Simulation summary

At the DFT-LDA level, C-doped Pca2₁ Hf0.5Zr0.5O2 with C substituting on 3.12% of the anion sublattice and compensating O vacancies on 3.12% of O sites (zero external stress, random alloy modelled by one Hf16Zr16C2O60 SQS) (remark: not checked against measurements) shows a Hill-averaged bulk modulus of 232 GPa and an arithmetic mean of the Voigt and Reuss shear moduli of 101 GPa.
At the r2SCAN meta-GGA level, La,Si-codoped polar orthorhombic (Pca2_1) HfO2 with La on 12.5% and Si on 6.25% of the cation sites and compensating vacancies on 3.12% of the O sites (zero external stress, random alloy modelled by one Hf26La4Si2O62 SQS) (remark: not checked against measurements) shows a Hill-averaged bulk modulus of 182 GPa and an arithmetic mean of the Voigt and Reuss shear moduli of 69 GPa.
According to r2SCAN+rVV10, Ba/Mo co-substituted ZrO2 (monoclinic, P21/c) with cation fractions of 3.12% and 3.12%, respectively (zero external stress, random alloy modelled by one Zr30BaMoO64 SQS) (remark: not checked against measurements) has a Hill-averaged bulk modulus of 152 GPa and an arithmetic mean of the Voigt and Reuss shear moduli of 88 GPa.
At the r2SCAN+rVV10 level, Mg/Nb co-substituted HfO2 (monoclinic, P21/c) with cation fractions of 6.25% and 12.5%, respectively (zero external stress, random alloy modelled by one Hf26Nb4Mg2O64 SQS) (remark: not checked against measurements) shows a Hill-averaged bulk modulus of 183 GPa and an arithmetic mean of the Voigt and Reuss shear moduli of 99 GPa.
According to r2SCAN+rVV10, HfO2, tetragonal, S.G. P42/nmc, cation sites 3.12% Si and 3.12% Ce (zero external stress, random alloy modelled by one Hf30SiCeO64 SQS) (remark: not checked against measurements; the tetragonal cell is distorted, and is tetragonal only on average) has a Hill-averaged bulk modulus of 202 GPa and an arithmetic mean of the Voigt and Reuss shear moduli of 74 GPa.